First-principles data

r²SCAN predicts that the (101) surface of TiO₂ (titanium dioxide) (P4₂/mnm) (rutile-type structure, 17.4 Å slab, cut between atomic planes 0.97 Å apart, with O outermost on both sides, reconstructed in a cell of 5.46 × 9.19 Å) (remark: may depend on the slab's thickness; may be a surface state) has a binding energy of the highest occupied state relative to the vacuum level of 8.07 eV.